| Crystal | Symmetry | System | Theory | Remark | Electron effective mass [mₑ] | lab value |
|---|---|---|---|---|---|---|
| ZrSSe | - | sheet, +2% biaxial strain in its plane | DFT (LDA) | - | 0.46 | - |
| MgSeO | R3 | - | PBE+D3(BJ) | - | 0.82 | - |
| ordered Cd0.5Zn0.5Te | P-4m2 | - | PW91 | - | 0.06 | - |
| CuAlTi2O6 | R3 | -2.25% biaxial strain in the (0001) plane, other dimensions held | rev-vdW-DF2 | doubtful | 2.75 | - |
| Sc2In3AlN6 | Amm2 | -3% uniaxial strain along [010] | DFT-PBEsol | - | 0.19 | - |
| ordered Hf0.5Ti0.5O2 | I4_1md | +2.25% biaxial strain in the (001) plane | DFT (LDA) | - | 1.23 | - |
| BaLaAlO4 | I4mm | - | DFT-PBE | - | 0.65 | - |
| Cs3RbCl4 | Cmmm | - | RPBE | - | 0.38 | - |
| BaSrHf2O6 | P4/mmm | +6.75% shear strain between [001] and [110] | DFT (LDA) | doubtful: the result may have an error that comes from the set-up or the analysis | 0.44 | - |
| ordered MoS0.25Se1.75 | Pm | +2% uniaxial strain along [100] | r2SCAN+D3(BJ) | - | 0.76 | - |
| ordered In0.5Ga0.5S | P6_3mc | - | PBE+D3(BJ) | - | 0.17 | - |
| KLaHfTiO6 | F-43m | - | DFT-r2SCAN | doubtful | 0.67 | - |
| ordered W0.75Mo0.25Se2 | Imm2 | -3% biaxial strain in the (010) plane | GFN1-xTB (tight binding) | doubtful | 0.53 | - |
| anhydrite (CaSO4) | Cmcm | +1.6% uniaxial strain along [100], other dimensions held | DFT-r2SCAN | - | 0.52 | - |
| AlInO3 | R3c | - | PBE+D3 | - | 0.31 | - |
| TiSiC2 | P6_3mc | -1.6% biaxial strain in the (11-20) plane | SCAN | - | 0.65 | - |
| ordered AlP0.375As0.625 | R3m | +2% biaxial strain in the (0001) plane | DFT-PBEsol | - | 0.34 | - |
| LaScIn2O6 | P-3m1 | - | WC | - | 0.35 | - |
| ZrSi3O8 | Fmm2 | - | DFT-PBE | - | 0.73 | - |
| LiTlCl3 | Fm-3m | - | DFT-r2SCAN | - | 0.28 | - |
| Mg2Ti3O8 | P63mc | - | DFT-PBE | - | 2.27 | - |
| 15R-silicon carbide | - | +1% biaxial strain in the (0001) plane, other dimensions held | AM05 | - | 0.34 | unstrained SiC (15R, R3m): electron mass 1 m_e |
| paraelectric antimony sulfide iodide | - | +2.4% uniaxial strain along [010] | r2SCAN+D3(BJ) | doubtful: the result may have an error that comes from the set-up or the analysis | 0.38 | - |
| SiO2 | P6222 | -0.5% biaxial strain in the (0001) plane | DFT-PBEsol | - | 0.52 | SiO2 (amorphous): electron mass 0.5 m_e (film, tunnelling effective mass, thermally grown thin oxide, Fowler-Nordheim tunnelling) |